First-principles data

r2SCAN molecular dynamics gives the recoil ejection of Cu from the surface of surface obtained by adding 11.2 Cl atoms per nm² to bare Cu(110) (kick along the outward normal to the Cu atom, which has 3 Cu-Cu and 3 Cu-Cl bonds to the surface and lies 0.84 Å below the highest atom, 0.72 nm² cell at 0 K, one trajectory after a recoil of 4.862 eV, the departing fragment being the kicked atoms with any ligands that hung on them, less any that have broken away) a rise of the departing fragment (at 14.69 fs) of 0.56 Å, a rise of the departing fragment (at 27.08 fs) of 1.00 Å, a rise of the departing fragment (at 43.12 fs) of 1.54 Å, a rise of the departing fragment (at 61.64 fs) of 2.06 Å, a rise of the departing fragment (at 80.74 fs) of 2.50 Å and a rise of the departing fragment (at 116.18 fs) of 3.01 Å.

rev-vdW-DF2 predicts that the reaction Al(CH3CH(CH2)CH3)3* → Al(CH3CH(CH2)CH3)2* + CH3CH(CH2)CH3* on Al/Ni-terminated NiAl(110) precovered with 1.8 CH3CH(CH2)CH3 per nm² (supercell area of 1.64 nm²) (remark: this method missed its lab check on clean surfaces' barriers) has an energy of the transition state relative to the gas-phase reactant of -1.25 eV.

LAK on r2SCAN geometries gives a Zn atom (bonded to 4 O; 3.54 Å from the defect) at an O vacancy (charge +2; the missing O was bonded to 1 Ga and 2 Zn; nearest metals Zn at 2.0 Å, Ga at 2.0 Å, Zn at 2.2 Å, Ga at 3.2 Å and Zn at 3.2 Å) in amorphous gallium-zinc oxide (1:2 Ga:Zn) (remark: such values missed their lab check; a learned potential made the glass; includes a lasting rearrangement of the glass; the sign means little, as η is near 1) a quadrupole coupling C_Q of ⁶⁷Zn of -27.3 MHz.

ωB97M-V//ωB97X-D3(BJ) gives the product complex of the gas-phase ligand exchange Al(CH3CH(CH3)O)(CH3)2 + In(CH3)3 → Al(CH3)3 + In(CH3CH(CH3)O)(CH3)2 (multiplicity: singlet) (remark: not checked against measurements) an enthalpy at 298 K relative to the separated reactants of -104.5 kJ/mol.

optB88-vdW//rev-vdW-DF2 gives CH2OH adsorbed on Ru(0001) precovered with 1.3 hfac per nm² (1.59 nm² cell, hfac: hexafluoroacetylacetonate) (remark: the same calculation in rev-vdW-DF2 missed its lab check on clean surfaces; the clean surface's cell may differ in width) a change in adsorption energy from the clean surface (positive if weaker) of -0.37 eV.

r2SCAN+rVV10 gives the reaction Hf-O + HCl → Hf-Cl + H-O of one molecule with one Hf-O bond in non-crystalline HfAl$_2$O$_5$ (one typical site: 2.07 Å bond, attacked Hf with 7 O neighbors, leaving O with 1 Al and 2 Hf neighbors, angles to the bond 109° and 114°) (remark: a learned potential made the glass; the molecule falls apart with no barrier; the attacked bond doesn't fully break) a calculated gap of the cell at Γ (in the product) of 4.06 eV.

rev-vdW-DF2//r2SCAN+rVV10 gives the reaction N-TaCl4* + N2H4 → N-TaCl3(NHNH2)* + HCl (co-reactant's ligand exchange; following N-H* + TaCl5 → N-TaCl4* + HCl; the grafted Ta is bonded to one N of the surface; one surface proton has also moved) on β-Si$_3$N$_4$(0001) terminated with 6.0 NH$_2$ and 6.0 NH groups per nm² (cell area 1.50 nm²) (remark: r2SCAN+rVV10 missed its lab check on barriers; a higher saddle may lie on the way; other bonds change too) an activation barrier (from the adsorbed state) of 1.15 eV, a transition-state energy (relative to the separated reactants) of 0.24 eV and a reverse barrier (from an intermediate) of 0.41 eV.

PBEsol + non-self-consistent spin-orbit coupling on rescaled r2SCAN geometries gives OsSi (osmium monosilicide) in No. 221 (remark: not checked against measurements) a bulk ballistic conductance per area at 300 K (along [111]) of 0.343 ×10¹⁵ S/m².

optB88-vdW on rev-vdW-DF2 geometries gives an ordered monolayer of the amine C8H19N (R-NH2 → RNH2*, R = octyl) on bare hexagonal La2O3(0001) (3.74 molecules per nm², 2 per cell) (remark: not checked against measurements) a reaction energy per molecule (from the uncoated surface and the gas, negative if favourable) of -1.62 eV.

DD-r2SCAN predicts that Ga on Si's site next to Zr on Si's site in alpha-quartz SiO2 in P3221 (net spin 2 μB at charge +1 and 1 μB at charge 0, in a metastable form at charge +1) (remark: the same atoms are lower as another defect) has a mass-weighted displacement ΔQ between the charge states (+1/0) of 3.57 amu^½ Å and a largest displacement of an atom between the charge states (+1/0) of 0.32 Å.

DD-PBE0 on HSE06 geometries gives the S$_\text{O}$-S$_\text{O}$ complex in monoclinic gallium oxide (charge +1, spin 1/2, on the O site with 3 Ga at a mean 1.91 Å and the O site with 3 Ga at a mean 1.91 Å, about Ci symmetry, nucleus: Ga with 4 O at 1.83 to 1.86 Å, 4.77 Å from the atom with the most spin, mean of 2 alike) (remark: this charge is never the stable one) a net spin on the atom (in its Voronoi cell) of 0.002 electrons.

PBE0-D3(BJ)//ωB97X-D3(BJ) predicts that the gas-phase dissociative ionization e⁻ + Sb(OH)(OiPr)2 → Sb(OiPr)2 + OH⁺ + 2 e⁻ (remark: not checked against measurements) has a thermochemical threshold energy at 0 K of 16.66 eV.

HSE predicts that a Si dangling bond (backed by two C and one N) with P in place of the Si near the interface of nitrided SiO2 on 4H-SiC(11-20) (0.7 Å into the 4H-SiC from interface 2) (remark: one site in one model) has a net spin moment (charge state 0) of 0.00 μB, a length of the P atom's shortest bond, to N (charge state 0) of 1.775 Å and an intrinsic atomic orbital (IAO) charge of the P atom (charge state 0) of 0.68 e.

DD-PBE0 on r2SCAN geometries predicts that an additional rhodium atom in the amorphous Si$_2$N$_2$O matrix (+2 charge state, Fermi level at the middle of the gap, averaged over supercells using the most stable site in each) (remark: not checked against measurements; a learned potential made the glass; the guest binds to a flaw of the glass in some cells) has a solution energy (against a free Rh atom) of -0.29 eV.

r²SCAN predicts that a Ga atom (neighbours O at 1.83, 1.86 and 1.89 Å; H at 1.63 Å; nearest metal Zn at 3.22 Å; 1.63 Å from the defect) at an O vacancy holding one H (charge -1; as H on metal; the missing O was bonded to 1 In, 1 Ga and 1 Zn; nearest metals Zn at 1.9 Å, Ga at 1.9 Å, In at 2.2 Å, Ga at 3.2 Å and In at 3.7 Å) in a-InGaZnO (In:Ga:Zn = 3:2:1) (remark: such values missed their lab check; a learned potential made the glass; metals trap two of the electrons, and in HSE06 such forms are almost never as stable as charge +1) has a quadrupole coupling C_Q of ⁷¹Ga of 19.9 MHz and a field-gradient asymmetry η of 0.61.

r2SCAN with semicore states gives an In atom (bonded to 4 O at 2.01 to 2.07 Å) in amorphous indium-gallium oxide (1:5 In:Ga) (quenched sample no. 7, free of defects) (remark: such values missed their lab check, which had only other elements; a learned potential made the glass; the sign means little, as η is near 1) a quadrupole coupling C_Q of ¹¹⁵In of -337 MHz.

HSE06 ΔSCF gives a Si atom (bonded to 3 O at 1.60 to 1.66 Å and 1 N at 1.78 Å; 2.4 Å from the defect's centre; 1.1 Å into the amorphous SiO2 from the interface at the N face (000-1) of GaN) at an O vacancy (charge +2; 1.3 Å into the amorphous SiO2 from the interface at the N face (000-1) of GaN) in a stack of SiO$_2$/GaN (polar faces) (remark: atoms' shifts narrowly missed their lab check; one small model of the interface; includes a wider rearrangement of the stack; the frozen core made Si's shifts 12% too large in test molecules) a core-level Si 2p binding-energy shift (relative to the mean line inside the amorphous SiO2 without the defect) of 1.03 eV.

ωB97M-V/SMD//B3LYP-D4 predicts that the third transition state in the aqueous cleavage of the Ga-O bond of Ga(OH)2(H2O)-OZn(OH)(H2O)2 (a cluster model of an oxide of In, Ga, Zn or Sn, such as IGZO or ITO) by oxalic acid (3 further explicit waters, etchant at 1 mol/L, a path on which the metal first binds the new group; at this point: Ga-O breaks and H transfer) has a Ga-O Wiberg bond order (bond to the leaving group) of 0.17, an intrinsic atomic orbital charge on the central Ga of 1.29 e and an intrinsic atomic orbital charge on the leaving O of -0.99 e.

HSE gives B on O's site in MgO in Fm-3m a displacement of the B atom from the lattice site (charge +5) of 1.78 Å.

r2SCAN+rVV10 gives the reaction Mg-O + NH3 → Mg-NH2 + H-O of one molecule with one Mg-O bond in non-crystalline MgSiO$_3$ (a 1.88-Å bond chosen so that the product is low in energy, with 4 O on the attacked Mg and 1 Si plus 2 Mg on the leaving O at 118° and 119° to the bond) (remark: barely checked against measurements; a learned potential made the glass; other bonds change too; probably about 0.2 eV too low, to judge by coupled cluster on molecules; the search is unsure in glasses with a metal; the attacked bond doesn't fully break) a transition-state energy (relative to the free gas and the empty glass) of 0.99 eV and an activation barrier (from the molecule's lowest state beside the bond) of 2.21 eV.

optB88-vdW//rev-vdW-DF2 predicts that the elementary step Hf(NH$_2$)F* → Hf(NH$_2$)* + F* at the Hf/N-terminated (100) surface of HfN (remark: the same calculation in rev-vdW-DF2 missed its lab check) has an activation barrier from the adsorbed reactant of 1.62 eV.

ωB97M-V/C-PCM//B3LYP-D4 predicts that the wet chemical oxidation of the Ge-Si bond in SiGe (cluster model Ge(SiH$_3$)(OH)F-SiH$_3$) by aqueous H$_2$O$_2$ (microsolvated by 3 additional H2O, c(etchant) = 1 mol/L, oxidation in multiple steps) (remark: this method missed its lab check; no saddle was found, so a constrained structure stands in for it) has a Gibbs energy of the first transition state relative to the separated reactants (Si-O forms and 2 H transfers, 25 °C) of 81.5 kJ/mol.

DD-RSH-CAM gives a Ba$_\text{Sc}$ center in cubic scandium oxide (substitutional site 8a, coordination number 6 with O ligands, mean bond length at the site 2.12 Å) a distance from the Ba atom to its nearest neighbour, O (charge +3) of 2.44 Å, a displacement of the Ba atom from the lattice site (charge +3) of 0.20 Å, a distance from the Ba atom to its nearest neighbour, O (charge +1) of 2.45 Å, a displacement of the Ba atom from the lattice site (charge +1) of 0.41 Å, a distance from the Ba atom to its nearest neighbour, O (charge -1) of 2.44 Å and a displacement of the Ba atom from the lattice site (charge -1) of 0.41 Å.

r2SCAN with HSE06 band edges predicts that a Co$_\text{i}$ center in InAl$_3$As$_4$ in No. 215 (ordered alloy) (remark: a lower state may be missing; a charge may not be stable) has a highest stable charge of 2 e.